According to transition-state theory on HSE06-D3(BJ)//r²SCAN+rVV10, the reaction Si-H* + Hf(MeCp)2Me(OMe) → Si-Hf(MeCp)2(OMe)* + CH4 (Hf(MeCp)2Me(OMe) = methoxo(methyl)bis(methylcyclopentadienyl)hafnium) on α-cristobalite SiO₂(101) (Si-H coverage 4.9 nm⁻²) (1.63 nm² surface unit cell, gas-phase pressure of 10 Pa) (remark: r2SCAN+rVV10 missed its lab check on sticking probabilities; with estimated vibrations) has a log10(r_net / s⁻¹) per site at 150 °C, competing reactions neglected of -17.0, a log10(r_net / s⁻¹) per site at 250 °C, competing reactions neglected of -14.6, a log10(r_net / s⁻¹) per site at 350 °C, competing reactions neglected of -12.9 and a log10(r_net / s⁻¹) per site at 450 °C, competing reactions neglected of -11.7. At the transition-state theory on r²SCAN+rVV10 level, the reaction [C2H6N]* + Mo(CO)6 → [C2H6N]Mo(CO)5* + CO at a full inhibitor layer of bis(dimethylamino)dimethylsilane (bound by SiMe2(NMe2)2 → SiC4H12N* + C2H6N*; 1.1 per nm²) on bare TiN(100) surface (1.78 nm² surface unit cell, gas-phase pressure of 10 Pa) (remark: not checked against measurements; an unconfirmed saddle; other bonds change too; with estimated vibrations) shows a log10(r_net / s⁻¹) per site at 150 °C, competing reactions neglected of -19.5, a log10(r_net / s⁻¹) per site at 250 °C, competing reactions neglected of -16.3 and a log10(r_net / s⁻¹) per site at 350 °C, competing reactions neglected of -14.1. At the transition-state theory on r²SCAN+rVV10 level, the reaction MoOCl4 → MoOCl3* + Cl* on H-passivated Ge(100)-2×1 with each dimer atom bonded to one H (1.28 nm² surface unit cell, gas-phase pressure of 10 Pa) (remark: this method missed its lab check on sticking probabilities; an electron probably moves on adsorption; the product can fall back, so it assumes a further step that takes 1 s; the saddle may be that of another motion; with estimated vibrations) shows a log10(r_net / s⁻¹) per site at 150 °C, competing reactions neglected of -12.5, a log10(r_net / s⁻¹) per site at 250 °C, competing reactions neglected of -12.6, a log10(r_net / s⁻¹) per site at 350 °C, competing reactions neglected of -12.6 and a log10(r_net / s⁻¹) per site at 450 °C, competing reactions neglected of -12.7. At the transition-state theory on r²SCAN+rVV10 level, the reaction [C7H5O2]* + MoO2Cl2 → Cl* + [C7H5O2]MoO2Cl* at a full inhibitor layer of benzoic acid (bound by PhCOOH → C7H5O2* + ½ H2; 2.0 per nm²) on bare Mo(110) (1.54 nm² cell, gas at 10 Pa) (remark: not checked against measurements; a lower path may exist; from a constrained structure, not a true saddle; the product can fall back, so it assumes a further step that takes 1 s; the top may be a constrained point on the way into the layer; with estimated vibrations) shows a log10(r_net / s⁻¹) per site at 250 °C, competing reactions neglected of -13.2, a log10(r_net / s⁻¹) per site at 400 °C, competing reactions neglected of -10.3 and a log10(r_net / s⁻¹) per site at 550 °C, competing reactions neglected of -8.5. At the transition-state theory on r²SCAN+rVV10 level, the reaction [C4H9S]* + MoCl5 → Cl* + [C4H9S]MoCl4 at a full inhibitor layer of butanethiol (bound by BuSH → C4H9S* + ½ H2; 7.0 per nm²) on Rh (111), bare (0.99 nm² surface unit cell, gas-phase pressure of 10 Pa) (remark: not checked against measurements; a surface atom is drawn up, over an unknown barrier; an inhibitor lifts off the surface, over an unknown barrier; from a constrained structure, not a true saddle; r2SCAN+rVV10's magnetism here may be an artefact; the adsorbed precursor is ionized, so this holds only at about one per cell; the final products' energy is unknown; with estimated vibrations) shows a log10(r_net / s⁻¹) per site at 250 °C, competing reactions neglected of -29.6, a log10(r_net / s⁻¹) per site at 400 °C, competing reactions neglected of -23.4 and a log10(r_net / s⁻¹) per site at 550 °C, competing reactions neglected of -19.3. At the transition-state theory on ωB97M-V//r²SCAN+rVV10 level, the reaction MoOF3* + H2 → MoHF3(OH)* on a-MoO₃:OH (4.1 nm⁻², Mo native-oxide model) after MoOF₄ chemisorption, O-H* + MoOF₄ → O-MoOF₃* + HF (1.46 nm² surface unit cell, gas-phase pressure of 10 Pa) (remark: not checked against measurements; from a constrained structure, not a true saddle; one patch of a glass that a learned potential made; the precursor's own reaction is doubtful; the product can fall back, so it assumes a further step that takes 1 s; with estimated vibrations) shows a log10(r_net / s⁻¹) per site at 150 °C, competing reactions neglected of -24.0, a log10(r_net / s⁻¹) per site at 250 °C, competing reactions neglected of -20.4, a log10(r_net / s⁻¹) per site at 350 °C, competing reactions neglected of -18.7 and a log10(r_net / s⁻¹) per site at 450 °C, competing reactions neglected of -17.5. At the transition-state theory on optB88-vdW//r²SCAN+rVV10 level, the reaction HfCl4 → HfCl3* + Cl* at a full inhibitor layer of octylphosphonic acid (bound by OctPO3H2 → PC8H18O3* + ½ H2; 5.4 per nm²), less one molecule per cell, on bare Cu(111) (1.48 nm² cell, gas at 10 Pa) (remark: not checked against measurements; from a constrained structure, not a true saddle; the inhibitors move aside, over an unknown barrier; the reference layer relaxed to a lower form; the top may be a constrained point on the way into the layer; with estimated vibrations) shows a log10(r_net / s⁻¹) per site at 150 °C, competing reactions neglected of -15.1, a log10(r_net / s⁻¹) per site at 250 °C, competing reactions neglected of -12.2 and a log10(r_net / s⁻¹) per site at 350 °C, competing reactions neglected of -10.1. According to transition-state theory on optB88-vdW//r²SCAN+rVV10, the reaction Ru(tmm)(CO)3 → Ru(tmm)(CO)2* + CO (Ru(tmm)(CO)3 = tricarbonyl(trimethylenemethane)ruthenium) at a full inhibitor layer of butanethiol (bound by BuSH + OH* → C4H9S* + H2O; 5.8 per nm²), less one molecule per cell, on OH-terminated hexagonal La₂O₃(0001) at a coverage of 10.0 OH nm⁻² (1.20 nm² surface unit cell, gas-phase pressure of 10 Pa) (remark: not checked against measurements; from a constrained structure, not a true saddle; the final products' energy is unknown; the slab has a lower form; the surface has many forms, and lower ones may exist; with estimated vibrations) has a log10(r_net / s⁻¹) per site at 150 °C, competing reactions neglected of -38.2, a log10(r_net / s⁻¹) per site at 250 °C, competing reactions neglected of -31.2 and a log10(r_net / s⁻¹) per site at 350 °C, competing reactions neglected of -26.4. According to transition-state theory on rev-vdW-DF2//r²SCAN+rVV10, the reaction N-H* + RuCp2 → N-Ru(C5H5)* + CpH (RuCp2 = bis(cyclopentadienyl)ruthenium) on Si(100)-(2×1), with one NH2 and one H on each dimer, and every NH2 on the same side of the row (1.18 nm² cell, gas at 10 Pa) (remark: this method missed its lab check on sticking probabilities; a higher saddle may lie on the way; an upper limit; with estimated vibrations) has a log10(r_net / s⁻¹) per site at 150 °C, competing reactions neglected of -17.4, a log10(r_net / s⁻¹) per site at 250 °C, competing reactions neglected of -13.9, a log10(r_net / s⁻¹) per site at 350 °C, competing reactions neglected of -11.5 and a log10(r_net / s⁻¹) per site at 450 °C, competing reactions neglected of -9.8. According to transition-state theory on HSE06-D3(BJ)//r²SCAN+rVV10, the reaction Ru(EtCp)* + H2 → RuH(EtCp)* + H* (with that H on an atom that held the fragment) on hydroxylated monoclinic ZrO2(-111), with 4.5 bridging OH per nm², carrying the product of O-H* + Ru(EtCp)(dmpd) → O-Ru(EtCp)* + Hdmpd (1.33 nm² surface unit cell, gas-phase pressure of 10 Pa) (remark: not checked against measurements; a barrierless path may exist; includes a rearrangement of the surface; the adsorbed and transition states count from slightly different forms of the surface; the product can fall back, so it assumes a further step that takes 1 s; the reference surface relaxed to a lower form; the surface rearranged as it relaxed; with estimated vibrations) has a log10(r_net / s⁻¹) per site at 150 °C, competing reactions neglected of -0.9, a log10(r_net / s⁻¹) per site at 250 °C, competing reactions neglected of -2.2, a log10(r_net / s⁻¹) per site at 350 °C, competing reactions neglected of -3.5 and a log10(r_net / s⁻¹) per site at 450 °C, competing reactions neglected of -4.4. At the transition-state theory on optB88-vdW//r²SCAN+rVV10 level, the reaction [C4H9S]* + HfCp2Cl2 → Cl* + [C4H9S]Hf(C5H5)2Cl (HfCp2Cl2 = dichlorobis(cyclopentadienyl)hafnium) at a full inhibitor layer of butanethiol (bound by BuSH → C4H9S* + ½ H2; 6.1 per nm²) on W (110), bare (1.48 nm² surface unit cell, gas-phase pressure of 10 Pa) (remark: not checked against measurements; an inhibitor lifts off the surface, over an unknown barrier; from a constrained structure, not a true saddle; the final products' energy is unknown; with estimated vibrations) shows a log10(r_net / s⁻¹) per site at 150 °C, competing reactions neglected of -67.8, a log10(r_net / s⁻¹) per site at 250 °C, competing reactions neglected of -55.2 and a log10(r_net / s⁻¹) per site at 350 °C, competing reactions neglected of -46.6. According to transition-state theory on r²SCAN+rVV10, the reaction Hf(NMe2)4 → Hf(NMe2)3* + NMe2* (Hf(NMe2)4 = tetrakis(dimethylamido)hafnium) at a full inhibitor layer of CF3C2H4SH (bound by CF3C2H4SH → C3H4SF3* + ½ H2; 5.7 per nm²) on Ru (0001), bare (1.57 nm² surface unit cell, gas-phase pressure of 10 Pa) (remark: not checked against measurements; a surface atom is drawn up, over an unknown barrier; from a constrained structure, not a true saddle; the final products' energy is unknown; the inhibitors move aside, over an unknown barrier; with estimated vibrations) has a log10(r_net / s⁻¹) per site at 150 °C, competing reactions neglected of -84.3, a log10(r_net / s⁻¹) per site at 250 °C, competing reactions neglected of -69.4 and a log10(r_net / s⁻¹) per site at 350 °C, competing reactions neglected of -59.3. At the transition-state theory on r²SCAN+rVV10 level, the reaction [C4H9O3P]H* + Ru(EtCp)2 → [C4H9O3P]Ru(EtCp)* + EtCpH (Ru(EtCp)2 = bis(ethylcyclopentadienyl)ruthenium) at a full inhibitor layer of butylphosphonic acid (bound by BuPO3H2 → PC4H10O3* + ½ H2; 5.4 per nm²), less one molecule per cell, on Co (0001), bare (1.47 nm² surface unit cell, gas-phase pressure of 10 Pa) (remark: not checked against measurements; from a constrained structure, not a true saddle; the final products' energy is unknown; with estimated vibrations) shows a log10(r_net / s⁻¹) per site at 150 °C, competing reactions neglected of -38.4, a log10(r_net / s⁻¹) per site at 250 °C, competing reactions neglected of -31.3 and a log10(r_net / s⁻¹) per site at 350 °C, competing reactions neglected of -26.5. According to transition-state theory on ωB97M-V//r²SCAN+rVV10, the reaction N-H* + Ir(MeCp)(chd) → N-Ir(chd)* + MeCpH (Ir(MeCp)(chd) = (1,3-cyclohexadiene)(methylcyclopentadienyl)iridium) on a-Si₃N₄ surface bearing 4.3 NH₂ groups and 4.3 NH groups per nm² (1.16 nm² surface unit cell, gas-phase pressure of 10 Pa) (remark: r2SCAN+rVV10 missed its lab check on sticking probabilities; a higher saddle may lie on the way; includes a surface proton's move; its edge-sharing tetrahedra may be unusually reactive; one patch of a glass that a learned potential made; the slab has a lower form) has a log10(r_net / s⁻¹) per site at 150 °C, competing reactions neglected of -15.8, a log10(r_net / s⁻¹) per site at 250 °C, competing reactions neglected of -13.3, a log10(r_net / s⁻¹) per site at 350 °C, competing reactions neglected of -11.5 and a log10(r_net / s⁻¹) per site at 450 °C, competing reactions neglected of -10.2. At the transition-state theory on optB88-vdW//r²SCAN+rVV10 level, the reaction O-[C6H11]* + MoCl5 → O-MoCl4* + [C6H11]Cl* at a full inhibitor layer of 3-hexyne (bound by hexyne + H* → C6H11*; 2.8 per nm²) on native oxide of Co metal (wurtzite CoO(0001) model, 5.7 bridging OH groups per nm²) (1.40 nm² surface unit cell, gas-phase pressure of 10 Pa) (remark: not checked against measurements; a higher saddle may lie on the way; a product has no bond to the surface, and might desorb; a surface atom is drawn up, over an unknown barrier; an unconfirmed saddle; its electronic state is in doubt; other bonds change too; the adsorbed precursor is ionized, so this holds only at about one per cell; this method nearly closes the oxide's gap; with estimated vibrations) shows a log10(r_net / s⁻¹) per site at 250 °C, competing reactions neglected of -15.4, a log10(r_net / s⁻¹) per site at 400 °C, competing reactions neglected of -12.1 and a log10(r_net / s⁻¹) per site at 550 °C, competing reactions neglected of -10.0. At the transition-state theory on HSE06-D3(BJ)//r²SCAN+rVV10 level, the reaction Mo(CO)3(cht·H)* + H2 → MoH(CO)3* + cht·H2 on amorphous WO3 with 4.1 OH per nm² (a model of tungsten's native oxide), carrying the product of O-H* + Mo(cht)(CO)3 → O-Mo(CO)3(cht·H)* (1.46 nm² surface unit cell, gas-phase pressure of 10 Pa) (remark: not checked against measurements; a higher saddle may lie on the way; one patch of a glass that a learned potential made; other bonds change too; the precursor's own reaction is doubtful) shows a log10(r_net / s⁻¹) per site at 150 °C, competing reactions neglected of -10.6, a log10(r_net / s⁻¹) per site at 250 °C, competing reactions neglected of -8.1, a log10(r_net / s⁻¹) per site at 350 °C, competing reactions neglected of -6.4 and a log10(r_net / s⁻¹) per site at 450 °C, competing reactions neglected of -5.2. According to transition-state theory on rev-vdW-DF2//r²SCAN+rVV10, the reaction WOCl4 → WOCl3* + Cl* at a full inhibitor layer of aniline (bound by aniline + OH* → C6H6N* + H2O; 4.5 per nm²) on amorphous Al₂O₃ surface with an OH density of 7.2 nm⁻² (1.11 nm² surface unit cell, gas-phase pressure of 10 Pa) (remark: not checked against measurements; from a constrained structure, not a true saddle; one patch of a glass that a learned potential made; the final products' energy is unknown; the slab has a lower form; with estimated vibrations) has a log10(r_net / s⁻¹) per site at 250 °C, competing reactions neglected of -41.3, a log10(r_net / s⁻¹) per site at 400 °C, competing reactions neglected of -32.5 and a log10(r_net / s⁻¹) per site at 550 °C, competing reactions neglected of -26.9. According to transition-state theory on optB88-vdW//r²SCAN+rVV10, the reaction [C6H6N]* + GaCl3 → Cl* + [C6H6N]GaCl2 at a full inhibitor layer of aniline (bound by aniline + OH* → C6H6N* + H2O; 4.2 per nm²) on amorphous HfO₂ surface with an OH density of 6.7 nm⁻² (1.19 nm² surface unit cell, gas-phase pressure of 10 Pa) (remark: not checked against measurements; from a constrained structure, not a true saddle; in the adsorbed product the ligand only bridges to the surface; one patch of a glass that a learned potential made; the top may be a constrained point on the way into the layer; with estimated vibrations) has a log10(r_net / s⁻¹) per site at 150 °C, competing reactions neglected of 0.2, a log10(r_net / s⁻¹) per site at 250 °C, competing reactions neglected of -0.1 and a log10(r_net / s⁻¹) per site at 350 °C, competing reactions neglected of -0.2. At the transition-state theory on r²SCAN+rVV10 level, the reaction C2H5O* + H2O → EtOH + OH* at a full inhibitor layer of ethanol (bound by EtOH → C2H5O* + H*; 5.1 per nm²) on clean C54-TiSi₂(001) surface (1.57 nm² surface unit cell, gas-phase pressure of 10 Pa) (remark: this method missed its lab check on layers' densities and losses; a barrierless path may exist; other bonds change too; the loss may only thin the layer; the reference surface relaxed to a lower form; the saddle may be that of another motion; the slab has a lower form; the surface rearranged as it relaxed) shows a log10(r_net / s⁻¹) per site at 150 °C, competing reactions neglected of -0.4, a log10(r_net / s⁻¹) per site at 250 °C, competing reactions neglected of 0.6, a log10(r_net / s⁻¹) per site at 350 °C, competing reactions neglected of 1.2 and a log10(r_net / s⁻¹) per site at 450 °C, competing reactions neglected of 1.6. At the transition-state theory on rev-vdW-DF2//r²SCAN+rVV10 level, the reaction O-H* + RuCp2 → O-Ru(C5H5)* + CpH (RuCp2 = bis(cyclopentadienyl)ruthenium) on amorphous InGaZnO₄ surface with an OH density of 6.9 nm⁻² (1.16 nm² surface unit cell, gas-phase pressure of 10 Pa) (remark: this method missed its lab check on sticking probabilities; one patch of a glass that a learned potential made; the product can fall back, so it assumes a further step that takes 1 s; the slab has a lower form; with estimated vibrations) shows a log10(r_net / s⁻¹) per site at 150 °C, competing reactions neglected of -16.7, a log10(r_net / s⁻¹) per site at 250 °C, competing reactions neglected of -12.7, a log10(r_net / s⁻¹) per site at 350 °C, competing reactions neglected of -9.9 and a log10(r_net / s⁻¹) per site at 450 °C, competing reactions neglected of -8.1. According to transition-state theory on r²SCAN+rVV10, the reaction N-H* + Ru(dmbd)(CO)3 → N-Ru(CO)3(dmbd·H)* (Ru(dmbd)(CO)3 = tricarbonyl(2,3-dimethylbutadiene)ruthenium) on amorphous Si₂N₂O substrate exposing 1.7 NH₂, 3.4 OH and 3.4 NH sites per square nanometer (1.18 nm² surface unit cell, gas-phase pressure of 10 Pa) (remark: this method missed its lab check on sticking probabilities; a lower path may exist; its edge-sharing tetrahedra may be unusually reactive; one patch of a glass that a learned potential made; the product can fall back, so it assumes a further step that takes 1 s; the slab has a lower form; with estimated vibrations) has a log10(r_net / s⁻¹) per site at 150 °C, competing reactions neglected of -22.5, a log10(r_net / s⁻¹) per site at 250 °C, competing reactions neglected of -21.0, a log10(r_net / s⁻¹) per site at 350 °C, competing reactions neglected of -20.0 and a log10(r_net / s⁻¹) per site at 450 °C, competing reactions neglected of -19.2.